Calculated properties

TiCoCuAl (Pmm2) by HSE06 → DOS within ~0.2 eV of E_F 0.533 states/eV per atom, Fermi-surface average of v_F 4.304 10⁵ m/s
Ba2Au3Si (Pmm2) by PBEsol → DOS within ~0.2 eV of E_F 0.585 states/eV per atom, Hill shear modulus 19.58 GPa, modulus of elasticity (Hill average) 52.63 GPa, Hill-averaged Poisson ratio 0.344, aggregate compressional wave velocity V_P 2.981 km s⁻¹, polycrystalline transverse sound velocity 1.455 km s⁻¹
HfVAl (P4/nmm) by HSE06 → DOS within ~0.2 eV of E_F 0.645 states/eV per atom
Al4NP2Sb (P3m1) by LDA → DOS within ~0.2 eV of E_F 0.108 states/eV per atom
Sn3C (Imm2) by PBEsol → DOS within ~0.2 eV of E_F 0.257 states/eV per atom
AgSn3 (P4/mmm) by r²SCAN → DOS within ~0.2 eV of E_F 0.466 states/eV per atom, Fermi-surface average of v_F 10.17 10⁵ m/s, elastic stiffness c11 79.26 GPa, elastic stiffness c12 38.33 GPa, elastic stiffness c13 58.84 GPa, elastic stiffness c33 36.25 GPa
Nb4Al3 (P6/mmm) by TM → DOS within ~0.2 eV of E_F 0.937 states/eV per atom
MnP-type tungsten phosphide (Pnma), +2% uniaxial strain along [100], other dimensions held by r2SCAN+SOC → DOS within ~0.2 eV of E_F 0.403 states/eV per atom, elastic strain energy 5.858 meV per atom, uniaxial tensile stress (negative in compression) 6.171 GPa
CrGe2 (I4/mmm), on the lattice of CrSi2 by LDA → DOS within ~0.2 eV of E_F 0.145 states/eV per atom
TiV2SiC4 (P3m1) by mBEEF → DOS within ~0.2 eV of E_F 0.446 states/eV per atom
GaBNP (P3m1) by r²SCAN → DOS within ~0.2 eV of E_F 0.110 states/eV per atom
BaAgZn2Ga (Imm2), at 1 GPa by PBEsol → DOS within ~0.2 eV of E_F 0.496 states/eV per atom
HfTaCSb (P-6m2) by PBEsol → DOS within ~0.2 eV of E_F 0.357 states/eV per atom, Hill shear modulus 87.74 GPa, modulus of elasticity (Hill average) 225.3 GPa, elastic stiffness c11 251.6 GPa, elastic stiffness c12 117.9 GPa, elastic stiffness c13 134.4 GPa
HfZrZn2 (P4mm) by HSE06 → DOS within ~0.2 eV of E_F 0.582 states/eV per atom, Fermi-surface average of v_F 4.139 10⁵ m/s
BaCu2Al (R-3m) by LDA → DOS within ~0.2 eV of E_F 0.527 states/eV per atom, Fermi-surface average of v_F 5.520 10⁵ m/s
CaNiCu (Imma) by r²SCAN → DOS within ~0.2 eV of E_F 0.338 states/eV per atom, isotropically averaged Drude plasma energy 3.611 eV, product of resistivity and electron mean free path, averaged over directions 19.22 10⁻¹⁶ Ω m²